Zn(OH)2·H2O (space group P1, #1) was studied in r²SCAN, of the electrons alone, at long wavelengths, where its optical anisotropy Δn equals 0.020 and its optical index n equals 1.546.
CaAlO(BO3) (space group Pccn) was studied in r²SCAN, of the electrons alone, at long wavelengths, where its optical anisotropy Δn equals 0.048 and its optical index n equals 1.598.
Within r²SCANh, of the electrons alone, at long wavelengths, ScMg3Al5C6 (space group P31m, #157) is found to have an optical anisotropy Δn of 0.168 and an optical index n of 2.753.
GaSiSb (space group P4_12_12, #92) was studied in r²SCANh, of the electrons alone, at long wavelengths, where its optical anisotropy Δn equals 0.065 and its optical index n equals 3.509.
Within r²SCAN, of the electrons alone, at long wavelengths, Al2Ti3Si2O13 (space group P31m) is found to have an optical anisotropy Δn of 0.264 and an optical index n of 1.963.
Within r²SCAN, of the electrons alone, at long wavelengths, KMgPO4·H2O (space group Pmn21) is found to have an optical anisotropy Δn of 0.030 and an optical index n of 1.560.
Bi3NbO7 (space group P-1, #2) was studied in HSE06, of the electrons alone, at long wavelengths, where its optical anisotropy Δn equals 0.075 and its optical index n equals 2.353.
Within PBE0, of the electrons alone, at long wavelengths, NaScTi2O6 (space group R-3, #148) is found to have an optical anisotropy Δn of 0.523 and an optical index n of 1.879.